{"formula": "H⁺ fragment ion production via e⁻ + H₂O₂ → HO₂ + H⁺ + 2e⁻ in the gas phase", "case": "parent molecule: hydrogen peroxide", "xc": "r2SCAN-D4//ωB97X-D3(BJ)", "minimum energy thermochemically required for the reaction at 0 K [eV]": 17.02}
{"formula": "dissociative electron attachment to gas-phase SnHCl yielding H⁻ and SnCl", "xc": "B2GP-PLYP-D3(BJ)//ωB97X-D3(BJ)", "remark": "not checked against measurements", "minimum energy thermochemically required for the reaction at 0 K [eV]": 1.91}
{"formula": "dissociative electron ionisation of an isolated CBr₂I molecule into CBrI⁺, atomic bromine and 2 outgoing electrons", "xc": "B2GP-PLYP-D3(BJ)//ωB97X-D3(BJ)", "remark": "not checked against measurements", "minimum energy thermochemically required for the reaction at 0 K [eV]": 10.75}
{"formula": "gas-phase dissociative ionization e⁻ + GaMe3(SMe2) → GaMe3⁺ + Me2S + 2 e⁻", "xc": "B2GP-PLYP-D3(BJ)//ωB97X-D3(BJ)", "remark": "not checked against measurements", "minimum energy thermochemically required for the reaction at 0 K [eV]": 9.13}
{"formula": "gas-phase dissociative ionization e⁻ + Mn(iPr-amd) → Mn⁺ + iPr-amd + 2 e⁻", "case": "iPr-amd: N,N'-diisopropylacetamidinato", "xc": "ωB97M-V//ωB97X-D3(BJ)", "remark": "not checked against measurements", "minimum energy thermochemically required for the reaction at 0 K [eV]": 10.11}
{"formula": "the gas-phase dissociative electron attachment e⁻ + 1,3-C4F6 → CF2CFCCF2⁻ + F", "case": "parent molecule: hexafluoro-1,3-butadiene", "xc": "ωB97M-V//ωB97X-D3(BJ)", "remark": "not checked against measurements", "minimum energy thermochemically required for the reaction at 0 K [eV]": 2.31}
{"formula": "gas-phase dissociative ionization e⁻ + GaMe → Ga + CH3⁺ + 2 e⁻", "xc": "ωB97M-V//ωB97X-D3(BJ)", "remark": "not checked against measurements", "minimum energy thermochemically required for the reaction at 0 K [eV]": 12.41}
{"formula": "the gas-phase dissociative electron attachment e⁻ + GeMe2(NMe2) → GeMe(NMe2)⁻ + CH3", "xc": "PBE0-D3(BJ)//ωB97X-D3(BJ)", "remark": "not checked against measurements", "minimum energy thermochemically required for the reaction at 0 K [eV]": 1.39}
{"formula": "gas-phase ion-pair dissociation e⁻ + AsOBr₂ → AsBr₂⁺ + O⁻ + e⁻", "xc": "PBE0-D3(BJ)//ωB97X-D3(BJ)", "remark": "not checked against measurements", "minimum energy thermochemically required for the reaction at 0 K [eV]": 10.34}
{"formula": "gas-phase dissociative ionization e⁻ + C6HF5 → C6HF4⁺ (SMILES Fc1[c]cc(F)c(F)c1F) + F + 2 e⁻", "case": "parent molecule: pentafluorobenzene", "xc": "r2SCAN-D4//ωB97X-D3(BJ)", "minimum energy thermochemically required for the reaction at 0 K [eV]": 14.43}
{"formula": "gas-phase dissociative electron attachment e⁻ + GeH3(NEt2) → GeH2(NEt2) + H⁻", "xc": "r2SCAN-D4//ωB97X-D3(BJ)", "remark": "not checked against measurements", "minimum energy thermochemically required for the reaction at 0 K [eV]": 2.49}
{"formula": "gas-phase dissociative electron attachment e⁻ + AlCl2(NEtMe) → AlCl2⁻ + NEtMe", "xc": "ωB97M-V//ωB97X-D3(BJ)", "remark": "not checked against measurements", "minimum energy thermochemically required for the reaction at 0 K [eV]": 1.59}
{"formula": "the gas-phase dissociative electron attachment e⁻ + B(OEt)2 → B(OEt) + OEt⁻", "xc": "ωB97M-V//ωB97X-D3(BJ)", "remark": "not checked against measurements", "minimum energy thermochemically required for the reaction at 0 K [eV]": 1.85}
{"formula": "the gas-phase dissociative electron attachment e⁻ + GaCl2(PH3) → GaCl(PH3) + Cl⁻", "xc": "CCSD(T)//ωB97X-D3(BJ)", "remark": "not checked against measurements", "minimum energy thermochemically required for the reaction at 0 K [eV]": -1.25}
{"formula": "F⁺ fragment ion production via e⁻ + ZrF₄(AsH₃) → ZrF₃(AsH₃) + F⁺ + 2e⁻ in the gas phase", "xc": "r2SCAN-D4//ωB97X-D3(BJ)", "remark": "not checked against measurements", "minimum energy thermochemically required for the reaction at 0 K [eV]": 24.21}
{"formula": "gas-phase ion-pair formation e⁻ + SbEt2 → SbEt⁻ + C2H5⁺ + e⁻", "xc": "B2GP-PLYP-D3(BJ)//ωB97X-D3(BJ)", "remark": "not checked against measurements", "minimum energy thermochemically required for the reaction at 0 K [eV]": 9.17}